First-principles data

gas-phase dissociative electron attachment e⁻ + AlMe(CF3) → Al(CF3) + CH3⁻ by PBE0-D3(BJ)//ωB97X-D3(BJ) (remark: not checked against measurements) → thermochemical threshold at 0 K 2.03 eV
the gas-phase dissociative electron attachment e⁻ + SnF(OH)2 → SnF(OH) + OH⁻ by B2GP-PLYP-D3(BJ)//ωB97X-D3(BJ) (remark: not checked against measurements) → thermochemical threshold at 0 K -0.15 eV
the gas-phase dissociative electron attachment e⁻ + Ge(SMe)4 → Ge(SMe)3⁻ + SMe by ωB97M-V//ωB97X-D3(BJ) (remark: not checked against measurements) → thermochemical threshold at 0 K 0.42 eV
gas-phase dissociative ionization e⁻ + ZrCl4(NCMe) → ZrCl4 + MeCN⁺ + 2 e⁻, NCMe: acetonitrile by ωB97M-V//ωB97X-D3(BJ) (remark: not checked against measurements) → thermochemical threshold at 0 K 12.59 eV
the gas-phase dissociative electron attachment e⁻ + Ta(O)Me2 → Ta(O)Me + CH3⁻ by B2GP-PLYP-D3(BJ)//ωB97X-D3(BJ) (remark: not checked against measurements) → thermochemical threshold at 0 K 3.40 eV
the gas-phase dissociative electron attachment e⁻ + SnH3I → SnH3⁻ + I by B2GP-PLYP-D3(BJ)//ωB97X-D3(BJ) (remark: not checked against measurements) → thermochemical threshold at 0 K 0.98 eV
gas-phase dissociative electron attachment e⁻ + InMe2(NEt2) → InMe(NEt2) + CH3⁻ by PBE0-D3(BJ)//ωB97X-D3(BJ) (remark: not checked against measurements) → thermochemical threshold at 0 K 2.68 eV
EI fragmentation of gaseous Rh(PF$_{3}$) to Rh⁺ (Rh(PF$_{3}$) + e⁻ → Rh⁺ + PF$_{3}$ + 2e⁻) by PBE0-D3(BJ)//ωB97X-D3(BJ) (remark: not checked against measurements; an atom's spin-orbit lowering may be too small) → thermochemical threshold at 0 K 9.69 eV
dissociative electron capture by gaseous SiF$_{2}$ClI to give SiFClI + F⁻ by PBE0-D3(BJ)//ωB97X-D3(BJ) (remark: not checked against measurements) → thermochemical threshold at 0 K 3.10 eV
gas-phase dissociative ionization e⁻ + PH(tBu) → PH + tBu⁺ + 2 e⁻ by ωB97M-V//ωB97X-D3(BJ) (remark: not checked against measurements) → thermochemical threshold at 0 K 9.22 eV
the gas-phase dissociative ionization e⁻ + CoMe(CO) → CoMe⁺ + CO + 2 e⁻ by PBE0-D3(BJ)//ωB97X-D3(BJ) (remark: not checked against measurements) → thermochemical threshold at 0 K 8.99 eV
the gas-phase dissociative ionization e⁻ + Mo(MeCp)(CO)2(NO) → Mo(CO)2(NO)⁺ + MeCp + 2 e⁻ by PBE0-D3(BJ)//ωB97X-D3(BJ) (remark: not checked against measurements) → thermochemical threshold at 0 K 11.70 eV
gas-phase dissociative electron attachment e⁻ + MoCl(NCMe) → Mo(NCMe)⁻ + Cl, NCMe: acetonitrile by PBE0-D3(BJ)//ωB97X-D3(BJ) (remark: not checked against measurements; a ground state's spin is unsure) → thermochemical threshold at 0 K 3.85 eV
H⁻ formation from gaseous SiHBrI$_{2}$ by electron-induced ion-pair dissociation, leaving SiBrI$_{2}$⁺ by ωB97M-V//ωB97X-D3(BJ) (remark: not checked against measurements) → thermochemical threshold at 0 K 10.16 eV
the gas-phase dissociative electron attachment e⁻ + nPrCHO → CH3CH2CH2CO⁻ + H, parent molecule: butanal by ωB97M-V//ωB97X-D3(BJ) (remark: not checked against measurements) → thermochemical threshold at 0 K 3.33 eV
e + RhS$_{2}$ → S + RhS+ + 2e (dissociative ionization, gas phase) by CCSD(T)//ωB97X-D3(BJ) (remark: not checked against measurements; a large triples correction; a ground state's spin is unsure; a species has a lower, rearranged form) → thermochemical threshold at 0 K 11.57 eV
gas-phase dissociative electron attachment e⁻ + HNMe2 → NHMe⁻ + CH3, parent molecule: dimethylamine by r²SCAN-D4//ωB97X-D3(BJ) (remark: not checked against measurements) → thermochemical threshold at 0 K 2.80 eV
gas-phase dissociative ionization e⁻ + MePO3H2 → PO(OH)2⁺ + CH3 + 2 e⁻, parent molecule: methylphosphonic acid by CCSD(T)//ωB97X-D3(BJ) (remark: not checked against measurements) → thermochemical threshold at 0 K 12.04 eV
the gas-phase dissociative ionization e⁻ + SiHFBr → SiHBr⁺ + F + 2 e⁻ by r²SCAN-D4//ωB97X-D3(BJ) (remark: not checked against measurements) → thermochemical threshold at 0 K 14.11 eV
gas-phase dissociative electron attachment e⁻ + GeMe(OMe)2 → GeMe(OMe)⁻ + OCH3 by r²SCAN-D4//ωB97X-D3(BJ) (remark: not checked against measurements) → thermochemical threshold at 0 K 1.63 eV
gas-phase dissociative ionization e⁻ + CMe → C⁺ + CH3 + 2 e⁻ by r²SCAN-D4//ωB97X-D3(BJ) (remark: not checked against measurements) → thermochemical threshold at 0 K 15.31 eV
gas-phase ion-pair formation e⁻ + AlH(vinyl) → Al(vinyl)⁺ + H⁻ + e⁻ by CCSD(T)//ωB97X-D3(BJ) (remark: not checked against measurements) → thermochemical threshold at 0 K 9.12 eV
the gas-phase dissociative electron attachment e⁻ + V(NH2)4 → V(NH2)3⁻ + NH2 by PBE0-D3(BJ)//ωB97X-D3(BJ) (remark: not checked against measurements) → thermochemical threshold at 0 K 2.75 eV
gas-phase dissociative ionization e⁻ + AlMe(nPr) → AlMe + nPr⁺ (rearranged) + 2 e⁻ by PBE0-D3(BJ)//ωB97X-D3(BJ) (remark: not checked against measurements) → thermochemical threshold at 0 K 8.93 eV